Simulation summary

wurtzite aluminium nitride, B<sub>Al</sub>–N<sub>i</sub> pair, charge +2, spin 1/2, about Cs symmetry, nucleus: B with 3 N at 1.45 to 1.47 Å, part of the defect, 1.45 Å from the atom with the most spin by HSE (remark: in a test radical the isotropic part was over 25% off the all-electron value) -> smallest-magnitude ¹¹B A-tensor principal component -16.5 MHz, middle ¹¹B hyperfine tensor eigenvalue (ordered by magnitude) -22.6 MHz, principal ¹¹B hyperfine coupling constant with the largest absolute value -24.8 MHz, core-polarization correction to the ¹¹B Fermi-contact hyperfine coupling 2.01 MHz